Computed values

According to DFT (PBE), a (0001)-oriented surface of hcp Cu in P6_3/mmc, No. 194 (10.3 Å film) has a work function of 4.42 eV. As measured, Cu (Fm-3m) has a work function of 4.5 eV (approximate value).

At the PET-OMat-S (machine-learned potential) level, a (100)-oriented surface of perovskite NaSbO3 (11.0 Å film) shows a surface energy of 1.08 J/m2.